Simulation summary

EV93 predicts that a (001)-oriented surface of PtGeTe (#198) (12.5 Å thick film) has a work function of 4.21 eV. HSE06 gives the (100) surface of Ni3Cu2Ga (Cmmm) (11.0 Å film) a work function of 4.67 eV.